Computed values

amorphous HfO$_2$ with 2 Br substituted for each O at 0.8 per nm², from the bare surface, recoil ejection of Hf from the surface, kick along the outward normal to the Hf atom, which has 5 Hf-O and 1 Hf-Br bonds to the surface and lies 1.65 Å below the highest atom, 1.19 nm² cell at 0 K / r2SCAN molecular dynamics (remark: not checked against measurements; it probably comes clear as an ion, and the cost of making it neutral is counted; it passes close to another atom; a learned potential made the glass) / recoil ejection threshold for Hf leaving as HfBrO$_2$: 18.7 eV
initially bare Al(111), then modified (added O: 10.9 per nm²), recoil ejection of Al from the surface, kick along the outward normal to the Al atom, which has 9 Al-Al and 3 Al-O bonds to the surface and lies 0.68 Å below the highest atom, 0.83 nm² cell at 0 K / r2SCAN molecular dynamics (remark: this method missed its lab check on differences between elements' cohesive energies) / threshold energy for recoil ejection: 9.03 eV / threshold recoil energy / frozen-atom removal energy: 1.12
fluorinated MgO(111), with 13.1 bridging F per nm², recoil ejection of O from the surface, kick along the outward normal to the O atom, which has 6 O-Mg bonds to the surface and lies 2.18 Å below the highest atom, 0.91 nm² cell at 0 K / r2SCAN molecular dynamics (remark: not checked against measurements; it probably has to squeeze past another atom) / threshold energy for recoil ejection: 22.3 eV / threshold recoil energy / frozen-atom removal energy: 2.18